Computed values

* LiNi2Si (lithium nickel silicide) [#225], point defect Ga_Si, 1/8 substitution: r²SCAN+SOC DOS within ~0.4 eV of EF 0.535 states/eV per atom
* TiVO3 (titanium vanadium oxide) [#155], neutral point defect Ti_V, calculated in a cell of 40 atoms: GGA-PBEsol (remark: not the ground state) DOS within ~0.4 eV of EF 0.510 states/eV per atom, spin polarization P close to the Fermi level 26.05 %, cell spin magnetic moment 10.92 Bohr magnetons, highest spin magnetic moment among all atomic sites 1.278 Bohr magnetons
* Zr4InN (zirconium indium nitride) [#10], neutral point defect V_Zr (site 3 of 5), calculated in a cell of 24 atoms: r²SCAN+rVV10 (remark: doubtful: the average over energy may be far from the value at the Fermi level itself, and can even change the other way) DOS within ~0.4 eV of EF 0.695 states/eV per atom
* IrAlO4 (iridium aluminum oxide) [#109], neutral point defect N_i, calculated in a cell of 48 atoms: GGA-PBEsol DOS within ~0.4 eV of EF 0.345 states/eV per atom
* Mg5Ga2 [C2/c], Al substituting for Ga, 1 in 8: AM05 DOS within ~0.4 eV of EF 0.336 states/eV per atom
* La2Ir4InGa3 [P-4m2], Tl substituting for In, 1 in 4: optPBE-vdW DOS within ~0.4 eV of EF 0.486 states/eV per atom
* Ta-Mn-Co compound TaMnCo2 [#225], point defect Mo_Mn, 1/8 substitution: r²SCAN DOS within ~0.4 eV of EF 0.438 states/eV per atom, spin polarization P close to the Fermi level 69.94 %, cell spin magnetic moment 46.64 Bohr magnetons, highest spin magnetic moment among all atomic sites 3.700 Bohr magnetons
* Li-Cu-Al compound LiCu6Al [#38]: GGA-PBEsol DOS within ~0.4 eV of EF 0.269 states/eV per atom
* Ba-Ca-Zn-Sn compound BaCaZn2Sn2 [#164]: HSE12s DOS within ~0.4 eV of EF 0.150 states/eV per atom
* Sc8SiAs3Te4 [#166]: HSE DOS within ~0.4 eV of EF 0.328 states/eV per atom
* Ir-Ag-Cu-Al compound IrAg2CuAl4 [#156]: TM DOS within ~0.4 eV of EF 0.250 states/eV per atom
* Hf-Co-Ag compound HfCo4Ag [#216]: HSE DOS within ~0.4 eV of EF 0.412 states/eV per atom, spin polarization P close to the Fermi level -17.57 %, highest spin magnetic moment among all atomic sites 1.926 Bohr magnetons
* Mg-Ag-Ga compound Mg2AgGa8 [#123], neutral point defect V_Ga (site 2 of 3), calculated in a cell of 33 atoms: r²SCAN+SOC DOS within ~0.4 eV of EF 0.345 states/eV per atom
* Cu5Si2S7 [#1], point defect Ni_Cu (site 3 of 3), 1/10 substitution: HISS DOS within ~0.4 eV of EF 0.106 states/eV per atom, spin polarization P close to the Fermi level -25.50 %, cell spin magnetic moment 3 Bohr magnetons, highest spin magnetic moment among all atomic sites 1.647 Bohr magnetons
* Y-Zn-Al compound Y3Zn2Al3 [#63]: optB86b-vdW DOS within ~0.4 eV of EF 0.706 states/eV per atom
* YPdAs2 [C2/m], neutral H interstitial, 32-atom cell: TM (remark: doubtful: the cells may differ in a second way, such as a distortion that only some of them made, so their differences needn't come from the stated change) DOS within ~0.4 eV of EF 0.563 states/eV per atom